{"formula": "K5As2O4(N3)3", "sg": "P1", "xc": "r2SCAN+rVV10", "volume [Å³/atom]": 17.7}
{"formula": "tetragonal ZrCo3", "sg": "P-4m2", "xc": "PBE", "energy of formation [eV/atom]": -0.24}
{"formula": "cubic Y7Fe16Co6", "sg": "Fm-3m", "xc": "r2SCAN", "energy of formation [eV/atom]": -0.04}
{"formula": "tetragonal MgIn2Te4", "sg": "I-42m", "xc": "r2SCAN+rVV10", "volume [Å³/atom]": 35.1}
{"formula": "LuHBr2", "sg": "R3m", "xc": "r2SCAN+rVV10", "volume [Å³/atom]": 20.9}
{"formula": "trigonal Tl2SnSb2Te6", "sg": "P-3", "xc": "r2SCAN+rVV10", "shear modulus [GPa]": 10, "Young's modulus [GPa]": 27}
{"formula": "Sr2ZnN2", "sg": "I4/mmm", "xc": "PBE", "energy of formation [eV/atom]": -0.56}
{"formula": "YPd2As2", "sg": "I4/mmm", "xc": "r2SCAN", "energy of formation [eV/atom]": -0.85}